Formula; Symmetry; System; Functional; Remark; Surface energy [J/m2]; experiment
(001) orthorhombic HfO2 surface; #61; 5.1 Å film; GGA-PBE; -; 1.50; -
(100) tetragonal K2HgO2 surface; #139; 5.8 Å film; revPBE+D3(BJ); doubtful: it includes the strain energy of another functional's geometry; 0.73; -
Cd5STe4; R3m; (11-20) surface, 4.6 Å film; GGA-PBE; -; 0.15; -
(010) orthorhombic TiTaO4 surface; #65; 10.1 Å film; GGA-PBEsol; -; 0.60; -
zinc-blende BP; F-43m; (110) surface, 11.3 Å film; r2SCAN+D4; -; 2.32; -
(110) cubic Fe surface; #229; 13.6 Å film; EAM (force field); -; 1.65; Fe (Im-3m): mean surface energy 2 J/m² (rounded value)
(010) orthorhombic Nb2O5 surface; #59; 12.9 Å film; CHGNet 0.3.0 (machine-learned potential); -; 0.44; -
(111) vacancy-ordered double perovskite Cs2TeCl6 surface; #225; 6.0 Å film; r²SCAN; -; 0.08; -
(110) orthorhombic Ca3SnH2 surface; #63; 6.9 Å film; r²SCAN; doubtful: it includes the strain energy of another functional's geometry; 0.90; -
(100) monoclinic Hf2N2O surface; #12; 11.1 Å film; r²SCAN; -; 1.80; -
(100) orthorhombic PtNiGe2 surface; #31; 7.2 Å film; PET-OMat-S (machine-learned potential); -; 1.12; -
(0001) rh-In2O3 surface; -; 4.9 Å film; GGA-PBE; -; 1.06; -
(100) orthorhombic RuS2 surface; #58; 11.3 Å film; GGA-PBEsol; -; 2.00; -
alpha-cristobalite-like CO2; P41212; (001) surface, 9.9 Å film; r²SCAN; -; -0.51; -
(100) tetragonal CuBiOTe surface; #129; 4.1 Å film; r²SCAN; doubtful: it includes the strain energy of another functional's geometry; 0.33; -
(001) face-centered cubic Pb surface; -; 12.3 Å film; GGA-PBEsol; -; 0.44; Pb (Fm-3m): mean surface energy 0.61 J/m²
(11-20) rhombohedral Pb2SnCd2S5 surface; #160; 6.0 Å film; GGA-PBEsol; -; 0.50; -
WMo; Cmmm; (010) surface, 4.5 Å film; EAM (force field); -; 2.37; -
(11-20) rhombohedral ordered CdS0.2Se0.4Te0.4 surface; #160; 8.9 Å film; PW91; doubtful: it includes the strain energy of another functional's geometry; 0.24; -
(010) orthorhombic Cd2SiO4 surface; #55; 4.9 Å film; LDA; -; 1.51; -
(11-20) rhombohedral CuAl surface; #166; 6.9 Å film; EAM (force field); -; 1.43; -
(110) CsCl-type YAu surface; -; 7.6 Å film; revPBE; doubtful: it includes the strain energy of another functional's geometry; 0.96; -
low cristobalite (SiO2); -; (001) surface, 5.2 Å film; PBE+D3; doubtful: it includes the strain energy of another functional's geometry; 2.14; SiO2 (phase not stated): mean surface energy 0.3 J/m²
NiPtGeSi; Pmn21; (100) surface, 5.3 Å film; r²SCAN; doubtful: it includes the strain energy of another functional's geometry; 1.59; -